First-principles data

1. rhombohedral MoTe2 [R3m]: perturbation theory (r2SCAN) high-frequency dielectric constant used as input to AMSET 15.5
2. monoclinic NaMnTiTe4(101) slab [Pm]: r²SCAN surface energy σ 0.2 J/m²
3. tetragonal Hf2N [P4_2/mnm]: r²SCAN density 13.37 g cm⁻³, energy relative to competing phases 13 meV per atom, E_coh 7.19 eV per atom, density of states at the Fermi energy 0.40 per eV per atom
4. rhombohedral MgSb2Te4 [R-3m]: r²SCAN density 5.72 g cm⁻³, energy relative to competing phases 22 meV per atom, E_coh 2.64 eV per atom
5. AgAlBr4 [P-42c]: r²SCAN magnetization M 0.0 μB/atom
6. MgAg2Au3 [Cmmm]: r2SCAN, intrinsic part, bands filled at 300 K r²SCAN intrinsic SHC for a spin current polarized along its flow direction 99 ħ/e S/cm, intrinsic spin Hall conductivity calculated with r²SCAN 206 ħ/e S/cm
7. orthorhombic ScInS3 [Fddd]: r²SCAN density 3.83 g cm⁻³, energy relative to competing phases 56 meV per atom, E_coh 4.48 eV per atom
8. tetragonal Ag2HgSnTe4 [I-4], temperature: 300: r2SCAN+rVV10 proportion of heat-carrying phonon scattering due to four-phonon interactions in an r2SCAN BTE calculation at 300 K 37.9 %, MFP below which phonons contribute 50% of κ_lat at 300 K (r²SCAN, BTE) 15.9 nm
9. trigonal CaMg2As2(10-11) slab [P-3m1]: r²SCAN surface energy σ 0.6 J/m²
10. orthorhombic CaNiIn2 [Cmcm]: phonons alone in r2SCAN, at 300 K electron λ_mfp (300 K, r2SCAN, any SOC correction applied) 10.5 nm, phonon-limited electrical resistivity at 300 K (r2SCAN, including any spin-orbit correction) 14.86 μΩ·cm
11. hexagonal Ti3GeN2 [P6_3/mmc]: phonons alone in r2SCAN, at 300 K electron λ_mfp (300 K, r2SCAN, any SOC correction applied) 3.8 nm, ρph(300 K) 43.01 μΩ·cm
12. orthorhombic DyFe2Co2B [Cmm2]: r²SCAN (remark: 4f levels left out) calculated band gap 0.0 eV